Simulation summary

Formula & Symmetry & Case & Functional & Remark & Work function [eV] \\
\hline
IrRhZnSi & F-43m & (110) surface plane, t$_{film}$ = 10.4 Å & r2SCAN meta-GGA & - & 5.07 \\
La$_{2}$Rh$_{2}$In & P4/mbm & (100) surface plane, t$_{film}$ = 3.8 Å & HSE12 & doubtful & 2.31 \\
PtSbSe & Pmn2$_{1}$ & (010) surface plane, t$_{film}$ = 15.5 Å & HSE06 hybrid DFT & doubtful & 4.33 \\
La3Co2Ga3 & C2/m & (010) surface, 10.9 Å film & DFT (PBEsol) & - & 3.42 \\
TiB & Pnma & (110) surface, 5.4 Å film & MVS & - & 3.85 \\
Au5Ag2 & C2/c & (001) surface, 3.7 Å film & HSE06 hybrid DFT & doubtful & 4.55 \\
SrLa$_{4}$Se$_{5}$ & I4/mmm & (110) surface plane, t$_{film}$ = 12.1 Å & HSE06 hybrid DFT & - & 2.29 \\
Mg$_{2}$NiAg & P4/mmm & (110) surface plane, t$_{film}$ = 19.5 Å & mBEEF & - & 4.09 \\